{"compound": "low-cristobalite SiO2(101) (single-silanol coverage: 4.9 nm⁻²)", "system": "band of the scissor of NH2 bonded to Mo (one mode per cell) at the reacting site after the step O-MoCl4* + NH3 → O-MoCl3(NH2)* + HCl (earlier: MoCl5 binds at O-H and loses Cl as HCl), 1.6 nm² cell", "method": "PBEsol", "remark": "not checked against measurements; the product may have lower forms", "integrated IR absorption intensity per cell, polarised along the surface normal [km/mol]": 4.2}
{"compound": "Si(001)-(2×1) surface covered with adsorbed chlorine", "system": "band of the antisymmetric Si-Cl stretch of Cl bonded to Si (2 modes per cell) at the reacting site after the step SiCl2(g) + Cl* → SiCl3* (at a surface Ge atom next to Si), 2.4 nm² cell", "method": "r²SCAN+rVV10", "remark": "not checked against measurements; this method's intensities are noisy on Si and Ge, and weak ones by twofold or more; the product may have lower forms", "integrated IR absorption intensity per cell, polarised along the surface normal [km/mol]": 25}